DFT results

DFT-r2SCAN run on B-segregated Σ5(310) GB of W (3-fold cell, interstitial position 1) finished: per-defect segregation energy = -4.45 eV, excess volume per unit grain boundary area = 0.379 Å, specific resistance = 1.106 fΩ m²
PET-MAD (a learned potential) run on oxygen adsorbed on an Ir bilayer on Ru(0001) at a strain of -3.7% finished: O adatom adsorption energy (1/4 ML) = -2.71 eV, differential adsorption energy of oxygen on going from 1/4 to 1/2 monolayer = -2.20 eV, differential E_ad of O (θ from 1/2 to 1 ML) = -0.419 eV, O–surface stretching frequency at 1/4 ML = 568 1/cm
r2SCAN (on a learned potential's structure, coarse mesh) run on Σ = 3 (112) boundary in elemental copper finished: grain boundary excess energy = 0.674 J m-2
HSE06 run on oxygen on Ir(111) at +1% strain finished: O adatom adsorption energy (1/4 ML) = -1.25 eV, ΔWF at 1/4 ML coverage = 0.57 eV
PET-MAD (a learned potential, unrelaxed) run on In substituting for Si in plane 2 (site 2, 4 Si neighbors) at the a-Ti₀.₃₃Si₀.₆₇/Si interface, sample 3 finished: segregation energy E_seg from the bulk = -0.111 eV
HSE06 run on oxygen on a monolayer of Pt on Pd(111) finished: O adatom adsorption energy (1/4 ML) = -1.02 eV, differential adsorption energy of oxygen on going from 1/4 to 1/2 monolayer = -0.434 eV, differential E_ad of O (θ from 1/2 to 1 ML) = 0.813 eV, ΔWF at 1/4 ML coverage = 0.16 eV
PET-MAD (a learned potential) run on Te hopping along O-Si⁴⁺-O at a Si(001)/SiO2 interface, model A (around 29: Si-O-Si 148° and 165°) at -7.0% strain finished: formation energy referenced to the atom in crystalline Si = 1.79 eV, activation energy for migration = 3.58 eV
PET-MAD (a learned potential) run on Si diffusion via the O–Si⁴⁺–O path at the +3.2%-strained SiO₂/Si(110) interface (model A, hop around site 8, ∠Si–O–Si = 129° and 153°) finished: total-energy change for the migration step = -0.553 eV, activation energy for migration = 0.416 eV